* N_O in amorphous In-Ga-Zn-O (In:Ga:Zn = 1:1:2), at an O site originally bonded to Zn at 1.92 Å, Zn at 1.95 Å, In at 2.11 Å, Fermi level at the conduction band minimum, against ½N2 and ½O2: r2SCAN (remark: a learned potential made the glass; not checked against measurements, and a related check on crystals missed; one site in one model) formation energy (charge -1) 4.11 eV
* O interstitial in amorphous Ga-Zn-O (Ga:Zn = 5:1), at a site where it rests at charge 0 as a peroxide ion, with O bonded to Ga at 1.93 Å, Ga at 1.95 Å, and O bonded to Ga at 2.02 Å, Ga at 2.04 Å, Fermi level at the conduction band minimum, against ½O2: r2SCAN (remark: a learned potential made the glass; not checked against measurements, and a related check on crystals missed; one site in one model; includes a lasting rearrangement of the glass) formation energy (charge 0) 0.74 eV, formation energy (charge -2) -2.24 eV
* CH3CCH3 on Al-terminated gamma-TiAl(110): rev-vdW-DF2 (remark: this method missed its lab check) formation energy (against CH4(g) and H2(g)) 2.52 eV
* NH adsorbed on Al-terminated RuAl(100): rev-vdW-DF2 (remark: this method missed its lab check) formation energy (against NH3(g) and H2(g)) -0.24 eV
* N on O's site in amorphous Ga-Zn oxide (Ga:Zn = 1:5), at an O site originally bonded to Zn at 1.88 Å, Zn at 1.90 Å, Ga at 1.98 Å, Fermi level at the conduction band minimum, against ½N2 and ½O2: HSE06 (remark: a learned potential made the glass; not checked against measurements, and a related check on crystals missed; a single hole may be bound too weakly; one site in one model) formation energy (charge 0) 4.66 eV
* near-interface oxygen vacancy in a-HfO2/a-InGaZn4O7, 4.0 Å into the amorphous InGaZn4O7 from interface 1, at a site bonded to 1 In + 3 Zn, Fermi level at the VBM of amorphous InGaZn4O7, against O2 molecules: r2SCAN (remark: one site in one model; not checked against measurements) formation energy (charge +1) 2.58 eV
* CH3C(CH)NC(CH3)(O)O adsorbed on Cu(111): rev-vdW-DF2 (remark: this method missed its lab check) formation energy (against CH4(g), NH3(g), H2O(g) and H2(g)) 6.89 eV
* atomic phosphorus adsorbed on ruthenium (0001): r2SCAN+rVV10//rev-vdW-DF2 (remark: the same calculation in rev-vdW-DF2 missed its lab check) formation energy (against PH3(g) and H2(g)) -2.41 eV